Computed values

monoclinic zirconium oxide, Si-C pair (Si_Zr–C_O), charge +3, spin 1/2, on the O site with 3 Zr at a mean 2.09 Å, about C1 symmetry, nucleus: O with 1 Si at 1.74 Å and 3 Zr at 2.21 to 2.46 Å, 2.63 Å from the atom with the most spin / DD-PBE0 on HSE06 geometries / isotropic ¹⁷O hyperfine coupling a: -8.28 MHz / axial ¹⁷O hyperfine coupling b (A∥ = a + 2b): -2.84 MHz / quadrupole coupling eQVzz/h of ¹⁷O: -2.63 MHz / net spin on the atom (in its Voronoi cell): 0.017 electrons
monoclinic hafnium dioxide, Zr-N pair (Zr_Hf–N_O), charge 0, spin 1/2, on the O site with 3 Hf at a mean 2.08 Å, about C1 symmetry, nucleus: O with 3 Hf at 2.05 to 2.13 Å, 2.79 Å from the atom with the most spin / HSE06 hybrid DFT (remark: this charge is never the stable one) / isotropic ¹⁷O hyperfine coupling a: -6.96 MHz / axial ¹⁷O hyperfine coupling b (A∥ = a + 2b): -4.55 MHz / net spin on the atom (in its Voronoi cell): 0.026 electrons / net s spin on the atom (in its PAW sphere): 0.001 electrons / net p spin on the atom (in its PAW sphere): 0.022 electrons
theta-aluminium oxide, vacancy-Hf pair (V_Al–Hf_Al), charge -1, spin 1/2, on the Al site with 4 O at a mean 1.77 Å and the Al site with 6 O at a mean 1.93 Å, about Cs symmetry, nucleus: O with 2 Al at 1.89 to 1.90 Å, with the most spin / HSE06 hybrid DFT / isotropic ¹⁷O hyperfine coupling a: -47.9 MHz / axial ¹⁷O hyperfine coupling b (A∥ = a + 2b): -133 MHz / quadrupole coupling eQVzz/h of ¹⁷O: -15.5 MHz / field-gradient asymmetry η: 0.24 / net spin on the atom (in its Voronoi cell): 0.902 electrons / net s spin on the atom (in its PAW sphere): 0.013 electrons
ordered Hf0.5Zr0.5O2 (Pc), Fe replacing Hf, polar orthorhombic phase, Hf and Zr in alternate (001) planes, charge +1, spin 5/2, about C1 symmetry, nucleus: O with 2 Hf at 2.02 to 2.21 Å and 1 Zr at 2.16 Å, 4.0 Å from the atom with the most spin / r2SCAN on HSE06 geometries (remark: a lower, rearranged state exists; in a test radical the isotropic part was over 25% off the all-electron value) / isotropic ¹⁷O hyperfine coupling a: -3.79 MHz / axial ¹⁷O hyperfine coupling b (A∥ = a + 2b): -3.33 MHz